Calculated properties

HSEsol run on CoCu [Pm-3m, cubic] finished: density of states within about 0.2 eV of the Fermi level = 0.440 states/eV per atom, spin polarisation near the Fermi level = -50.09 %, largest spin moment on one atom = 2.167 μB
r2SCAN run on ScAgCr2O8 [I-4m2, tetragonal], at 8 GPa finished: hole mass (harmonic mean over directions) = 1.834 m_e